First-principles data

We ran r2SCAN+rVV10//rev-vdW-DF2 on the reaction Ru(Me-amd)2(CO)2* → Ru(Me-amd)2(CO)* + CO* on Ru(0001) precovered with 7.5 O per nm² (1.59 nm² cell, Me-amd: N,N'-dimethylacetamidinate) (remark: the same calculation in rev-vdW-DF2 missed its lab check on clean surfaces' barriers; the barrier may be far too high, as the path may not begin at the reactant's lowest pose) and found that its E_a from the adsorbed reactant is 0.79 eV and its apparent activation barrier, referenced to the gas-phase reactant is -3.51 eV.
We ran optB88-vdW//rev-vdW-DF2 on the reaction CHCHCCHC* → CHCHCCH* + C* on Al-terminated NiAl(100) (remark: the same calculation in rev-vdW-DF2 missed its lab check) and found that its E_a from the adsorbed reactant is 1.19 eV.
When the reaction SiH3CH3* → CH3* + SiH3* on Ni-terminated δ-Ni2Si(100) (axes b < a < c) precovered with 13.4 Si per nm² (1.05 nm² of surface per periodic cell) is calculated with rev-vdW-DF2 (remark: this method missed its lab check on clean surfaces' barriers; the surface itself rearranges), the E_a from the adsorbed reactant is 1.50 eV, the reverse activation barrier from the separately adsorbed products is 2.80 eV and the apparent activation barrier, referenced to the gas-phase reactant is 1.11 eV.
We ran r2SCAN+rVV10//rev-vdW-DF2 on the reaction TiCpCl3* → TiCpCl2* + Cl* on Al-terminated Al3Ti(110) precovered with 17.1 H per nm² (1.4 nm² of surface per periodic cell) (remark: the same calculation in rev-vdW-DF2 missed its lab check on clean surfaces' barriers; the layer rearranges into a higher form than its reference, and a lower one may exist; the search may have missed a lower arrangement of the layer) and found that its E_a from the adsorbed reactant is 0.24 eV.
When RhH(PF₃)₄(a) → RhH(PF₃)₃(a) + PF₃(a) on Rh(111) precovered with 5.7 × 10¹⁴ NH/cm² (1.57 nm² of surface per periodic cell) is calculated with RPBE//rev-vdW-DF2 (remark: an adsorbed state may be short-lived; the reactant is unbound in this method, so this means little), the E_a from the adsorbed reactant is 0.15 eV.
When the reaction Mo(CH3NCH2)(N(CH3)2)3* → Mo(N(CH3)2)3* + CH3NCH2* on Mo/Si-terminated tetragonal MoSi2(110) is calculated with RPBE//rev-vdW-DF2, the E_a from the adsorbed reactant is 0.73 eV.
We ran RPBE//rev-vdW-DF2 on the reaction AlH2* → AlH* + H* on Al/Cu-terminated θ-CuAl2(101) and found that its E_a from the adsorbed reactant is 0.25 eV.
We ran rev-vdW-DF2 on the reaction Al(CH3)3* → Al(CH3)2* + CH3* on Al/Sc-terminated Al3Sc(111) precovered with 2.5 Me-amd per nm² (2.03 nm² cell, Me-amd: N,N'-dimethylacetamidinate) (remark: this method missed its lab check on clean surfaces' barriers; the layer rearranges into a higher form than its reference, and a lower one may exist; the barrier may be too high, as the path starts above the reactants' lowest state; the surface itself rearranges) and found that its E_a from the adsorbed reactant is 0.70 eV.
We ran rev-vdW-DF2 on dissociation of Ir(acac)(CO)₂* into Ir(CO)₂* and acac* on Ir(111) holding 7.4 O adatoms per nm² (1.61 nm² cell, acac: acetylacetonate) (remark: this method missed its lab check on clean surfaces' barriers; the barrier may be far too high, as the path may not begin at the reactant's lowest pose; DFT didn't follow the whole path) and found that its E_a from the adsorbed reactant is 1.59 eV, its apparent activation barrier, referenced to the gas-phase reactant is -0.26 eV and its E_TS(covered) − E_TS(clean), both relative to the gas phase is 1.57 eV.
When the reaction Co(iPr-amd)2* → Co(CH3CH(CH3)NC(CH2)NCH(CH3)CH3)(iPr-amd)* + H* on Si-terminated CoSi2(111) precovered with 6.1 Co per nm² (1.49 nm² cell, iPr-amd: N,N'-diisopropylacetamidinate) is calculated with RPBE//rev-vdW-DF2 (remark: the program warned about an electronic state; may be bound too weakly, as this method favours another spin; the reactant is unbound in this method, so this means little), the E_a from the adsorbed reactant is 1.12 eV.
We ran rev-vdW-DF2 on the reaction SiH3CH3* → SiH2CH3* + H* on Co/Si-terminated CoSi(100) precovered with 0.6 iPr-dad per nm² (1.56 nm² cell, iPr-dad: 1,4-diisopropyl-1,4-diazabutadiene) (remark: this method missed its lab check on clean surfaces' barriers; an adsorbed state may be short-lived; it may split as it lands) and found that its E_a from the adsorbed reactant is 0.23 eV.
When the surface reaction HF(ads) → F(ads) + H(ads) on Al-terminated Ni₂Al₃(101̄1) is calculated with r2SCAN+rVV10//rev-vdW-DF2 (remark: the same calculation in rev-vdW-DF2 missed its lab check), the E_a from the adsorbed reactant is 0.05 eV and the apparent activation barrier, referenced to the gas-phase reactant is -0.40 eV.